Computed values

formula & space group & system & functional & remark & result \\
\hline
ordered AlTe$_{0.5}$Se$_{0.5}$ & - & sheet & GGA-PBEsol & - & mean distance to the nearest neighbour 2.550 Å; height between the outermost atoms 5.030 Å; lattice constant a 3.894 Å; mean distance from the Al site to its 4 nearest neighbours 2.566 Å \\
Mg$_{3}$P$_{2}$ (trimagnesium diphosphide) & No. 164 & - & r2SCAN+D3(BJ) & without LO-TO splitting & highest zone-center phonon frequency 356 cm⁻¹ \\
CoNiTe2 & P-3m1 & at 20 GPa & GGA-PBE & - & lattice constant c 5.038 Å; density 9.800 g/cm³; mean distance to the nearest neighbour 2.513 Å; shortest distance from Ni to its first shell of neighbours 2.519 Å; longest distance from Ni to its first shell of neighbours 2.555 Å; change in volume -12.59 % \\
hcp Hf & P63/mmc & - & DFT-LDA & - & density of states within about 0.2 eV of the Fermi level 0.812 states/eV per atom \\
GeSi2O6 & C222 & -1.5% biaxial strain in the (001) plane, other dimensions held & rigid-ion Morse (force field) & - & energy relative to the unstrained cell 5.703 meV/atom; mean in-plane stress, positive in tension -4.189 GPa \\
Fe$_{3}$Pt$_{4}$Ni$_{5}$ & No. 38 & (010) biaxial strain, ε = +1.5% & GGA-PBEsol & - & volume 12.6 Å³ per atom \\
BaFCl & No. 129 & keeping the SrFCl lattice & SevenNet-l3i5 (machine-learned potential) & - & lowest optical phonon at the zone centre (negative if imaginary) 78.77 cm⁻¹ \\
TaZr2N3 & I4/mmm & +1.5% uniaxial strain along [100] & PET-MAD-S 1.6 (machine-learned potential) & - & volume 11.7 Å³ per atom \\
Hg5S3Se2 & I-4m2 & - & revTPSS & doubtful: it includes the strain energy of another functional's geometry & formation energy -0.11 eV per atom \\
CoNiCu & Imm2 & -1.5% biaxial strain in the (100) plane & GGA-PBEsol & - & net magnetic moment 0.74 μB per atom \\
CrN (chromium(III) nitride) & No. 139 & (001) biaxial strain, ε = -0.5% & SevenNet-l3i5 (machine-learned potential) & - & energy relative to the unstrained cell 0.040 meV/atom; mean in-plane stress, positive in tension -0.201 GPa \\
Ag$_{2}$BiS$_{3}$ & No. 14 & - & PET-OMat-S (machine-learned potential) & - & volume 25.0 Å³ per atom \\
Ga3InAlN5 & Cm & on the lattice of Sc3InAlN5 & mBJ & - & calculated band gap 1.77 eV \\
anatase-type zirconium(IV) oxide & - & (001) biaxial strain, ε = -1.5% & rigid-ion Morse (force field) & - & energy relative to the unstrained cell 9.875 meV/atom; mean in-plane stress, positive in tension -7.455 GPa \\
Ca$_{2}$TiSnO$_{6}$ & No. 87 & - & r2SCAN+rVV10 & doubtful: it includes the strain energy of another functional's geometry & formation energy -3.04 eV per atom \\
InScN2 & P3m1 & - & PBE0 & - & calculated smallest direct gap 3.181 eV \\